formula; functional; atomic volume [Å^3/atom]
β-pyrochlore CsOs2O6; r2SCANh; 14.5